First-principles data

We ran transition-state theory on optB88-vdW//r²SCAN+rVV10 on the reaction O-H* + Ru(EtCp)2 → O-Ru(EtCp)* + EtCpH (Ru(EtCp)2 = bis(ethylcyclopentadienyl)ruthenium) at a full inhibitor layer of acetic acid (bound by AcOH + OH* → C2H3O2* + H2O; 3.4 per nm²) on amorphous WO₃ slab with a surface OH density of 4.1 per nm², modeling the native oxide on tungsten (surface cell area 1.46 nm², p = 10 Pa) (remark: not checked against measurements; from a constrained structure, not a true saddle; one patch of a glass that a learned potential made; with estimated vibrations) and found that its base-10 logarithm of the per-site net rate in s⁻¹ at 150 °C, assuming no competing reactions is -21.0, its base-10 logarithm of the per-site net rate in s⁻¹ at 250 °C, assuming no competing reactions is -17.2 and its base-10 logarithm of the per-site net rate in s⁻¹ at 350 °C, assuming no competing reactions is -14.6. We ran ωB97X-D3(BJ) on gaseous Mg(NEt2)(OH)⁻ (doublet, anion of: (diethylamido)(hydroxo)magnesium) and found that its E_ZPE is 4.076 eV. We ran r²SCAN with HSE06 band edges on the point defect Pt_Ti in rutile (titanium(IV) oxide) (remark: a charge may not be stable) and found that its zero-phonon energy for electron capture at a centre of charge +1 is 2.59 eV, its relaxation energy E_rel (electron capture, initial charge +1) is 0.50 eV, its average phonon energy for electron capture in charge state +1 is 82 meV, its S (Huang–Rhys, lower bound) for e⁻ capture at q = +1 is 6.1, its classical energy barrier to non-radiative electron capture by the defect in charge state +1 is 2.17 eV and its emission linewidth at room temperature for electron capture by the +1 charge state is 0.50 eV. We ran r²SCAN+rVV10 on the etch step CH3Cl(g) → CH3 (on 1 O) + Cl (on 2 Zn) (CH3Cl breaking its C-Cl bond) on bare wz-ZnO(10-10) slab (1.34 nm² supercell) and found that its computed E_g of the thin slab before reaction, surface states included is 1.23 eV, its computed gap between the highest occupied and lowest unoccupied levels of the thin slab at the TS, including surface states is 1.25 eV and its computed thin-slab band gap including surface states with the products adsorbed is 1.24 eV. We ran HISS on the (Hᵢ–C_Si) defect complex in Si (elemental silicon) (total spin moment of 0 μB in the +1 charge state and 1 μB in the 0 charge state) (remark: such barriers missed their lab check, and real ones can be far lower) and found that its height of the crossing point above the initial-state minimum in the configuration coordinate diagram, hole capture at q = 0 is 0.07 eV and its Marcus-theory energy barrier to hole capture, initial charge 0 is 0.13 eV. When the gas-phase reaction AlH3(OH2) → AlH3 + H2O is calculated with PBE0-D3(BJ) (remark: this method missed its lab check), the BDE_298 is 78.0 kJ/mol and the entropy of reaction, ΔS_rxn (T = 298 K, P = 1 bar) is 114 J/(mol K). When the gas-phase dissociative ionization e⁻ + SiF(NH2) → SiF + NH2⁺ + 2 e⁻ is calculated with B2GP-PLYP-D3(BJ)//ωB97X-D3(BJ) (remark: not checked against measurements), the E_th (thermochemical, 0 K) is 15.66 eV. We ran r²SCAN+rVV10 on AlMe3 adsorbed on Mo(110), with half a layer of O in threefold hollows (2×1) (adsorbed without dissociation, 0.89/nm²) (remark: at best metastable, as a reacted form is lower in r2SCAN+rVV10) and found that its deformation energy of the surface is 0.52 eV, its adsorbate distortion energy is 1.43 eV, its E_int between the deformed adsorbate and surface is -3.45 eV and its nonlocal vdW term of the adsorption energy is -0.51 eV. When the gas-phase reaction GaMe2(O2CH) → GaMe2 + O2CH is calculated with ωB97M-V//PBE0-D3(BJ) (remark: not checked against measurements), the BDE_298 is 495.6 kJ/mol, the ΔG_r at 298 K and 1 bar is 440 kJ/mol, the ΔG_r at 500 K and 1 bar is 401 kJ/mol and the ΔG_r at 700 K and 1 bar is 363 kJ/mol. We ran rev-vdW-DF2 on surface-bound SiHI₂ on silicon-terminated NbSi₂(10-12) (remark: some starts fell apart, so it may be short-lived) and found that its d(Si_ads–Nb_surf), shortest is 2.57 Å, its d(I_ads–Si_surf), shortest is 3.11 Å, its d(I_ads–Nb_surf), shortest is 3.13 Å, its longest iodine-silicon bond length in the adsorbate is 2.68 Å and its Si–H bond length in the adsorbate is 1.50 Å. We ran rev-vdW-DF2 on the C_Cl substitutional defect in freestanding single-layer β-ZrNCl (remark: a further charge may be stable) and found that its preferred charge state when the Fermi level lies at the middle of the band gap is 1 e. We ran rev-vdW-DF2 on Hf-doped W(110) (one substitutional Hf in the topmost layer) and found that its Δz of Hf from the topmost clean-surface atoms (positive outward) is 0.28 Å, its off-centre displacement of the hafnium atom is 0.28 Å, its nearest-neighbor Hf–W distance is 2.84 Å, its Bader charge on Hf is 1.02 e and its Δr_max (host atoms) is 0.08 Å. When the gas-phase reaction [B(OMe)3]2 → 2 B(OMe)3 is calculated with PBE0-D3(BJ) (remark: not checked against measurements; the dimer is a loose pair), the ΔH_298K of dissociation is 21.8 kJ/mol and the entropy of reaction, ΔS_rxn (T = 298 K, P = 1 bar) is 169 J/(mol K). When the H-transfer step from adsorbed CCHCHCHCHC to the Ir(111) surface, CCHCHCHCHC* → CCHCHCHCC* + H* is calculated with r²SCAN+rVV10//rev-vdW-DF2 (remark: not checked against measurements), the reaction energy with each species adsorbed separately is 0.55 eV. We ran ωB97M-V//ωB97X-D3(BJ) on the gas-phase dissociation PtMe2(cod)⁺ → PtMe2⁺ + cod (cod: 1,5-cyclooctadiene) (remark: not checked against measurements) and found that its reaction energy for dissociation at 0 K is 3.23 eV. We ran HSE06 on r²SCAN geometries on an O atom (bonded to 3 In and 1 Zn; 3.00 Å from the defect) at interstitial H (charge -1; as H on metal; nearest metals Zn at 1.7 Å, In at 1.9 Å, Zn at 2.5 Å, Ga at 3.0 Å and In at 3.1 Å) in a-In–Ga–Zn–O with cation ratio In:Ga:Zn = 3:1:1 (remark: such values missed their lab check; a learned potential made the glass; usually not the lowest form at this charge) and found that its ¹⁷O quadrupole coupling C_Q (eQV_zz/h) is -1.98 MHz. We ran DD-PBE0 on one added water molecule (whole or as two hydroxyls) in amorphous Ga2O3 (at a site beside a void where it rests at charge 0 as two hydroxyls, with O bonded to Ga at 1.88 Å, Ga at 1.95 Å, and O bonded to Ga at 1.99 Å, Ga at 2.03 Å, Fermi level at the conduction band minimum, against water vapour) (remark: a learned potential made the glass; not checked against measurements, and a related check on crystals missed; without dispersion; one site in one model; includes a lasting rearrangement of the glass) and found that its formation energy in charge state 0 is -0.70 eV. When FeB-type YPt (r2SCAN-optimized geometry with lattice parameters b < c < a) is calculated with HSE06, the Sharvin conductance per unit area through the (001) plane is 0.363 ×10¹⁵ S/m², the Sharvin conductance per unit area through the (100) plane is 0.494 ×10¹⁵ S/m², the Sharvin conductance per unit area through the (010) plane is 0.523 ×10¹⁵ S/m², the Sharvin conductance per unit area through the (110) plane is 0.518 ×10¹⁵ S/m², the Sharvin conductance per unit area through the (101) plane is 0.416 ×10¹⁵ S/m² and the Sharvin conductance per unit area through the (011) plane is 0.452 ×10¹⁵ S/m². We ran r2SCAN on the B-doped Σ7 (321)[-111] symmetric tilt grain boundary of fcc Rh (with 1.23 solute atoms per square nanometre) (remark: this method missed its lab check) and found that its most negative segregation energy among the sites, from the most stable site in bulk Rh (negative = attractive) is -1.07 eV. When (cyclopentadienyl)tris(dimethylamido)hafnium adsorbed on a full inhibitor layer of butyl(dimethylamino)dimethylsilane (bound by SiMe2(nBu)(NMe2) → SiC8H20N* + ½ H2; 1.3 per nm²), less one molecule per cell, on Cu (111), bare (1.48 nm² surface unit cell) is calculated with r²SCAN+rVV10, the nearest-neighbor distance from the molecule's H to surface Cu is 2.18 Å, the height of the precursor's Hf relative to the undisturbed layer's topmost non-H atom is 0.2 Å and the Bader net charge of the adsorbate is -0.02 e. We ran PBEsol on atomic site-swapping disorder in Al₃Sc (scandium trialuminide) (Pm-3m) (S_LRO = 0.74, versus 1 for the ordered crystal and 0 for random site occupancy) and found that its smallest nearest-neighbour separation between scandium atoms is 2.86 Å, its shortest Sc–Al distance is 2.79 Å and its smallest nearest-neighbour separation between aluminum atoms is 2.71 Å. We ran optB88-vdW//r²SCAN+rVV10 on the reaction N-H* + HfCl4 → N-HfCl3* + HCl on β-Si₃N₄(0001) with 6.0 Si-H/nm² and 6.0 NH/nm² (1.50 nm² surface unit cell) (remark: not checked against measurements) and found that its ΔE, separated reactants → separated products is 0.22 eV. When the reaction Si-O + HF → Si-F + H-O of one molecule with one Si-O bond in amorphous Si₄O₅N₂ network (scission of one 1.64 Å bond chosen for its low-lying transition state, with 3 O and 1 N around the attacked silicon and 2 Si subtending 94° at the leaving oxygen) is calculated with PBE0-D3(BJ) on r²SCAN+rVV10 geometries (remark: a learned potential made the glass), the computed zone-center band gap of the bare supercell before adding the molecule is 5.80 eV, the computed Γ-point band gap of the supercell in the pre-reaction complex is 5.87 eV, the computed band gap E_g at Γ for the transition structure is 5.95 eV and the computed Γ–Γ gap of the periodic cell in the product configuration is 5.74 eV. We ran ωB97M-V//ωB97X-D3(BJ) on gaseous RhMe3 (name: trimethylrhodium) and found that its ground-state multiplicity is 1.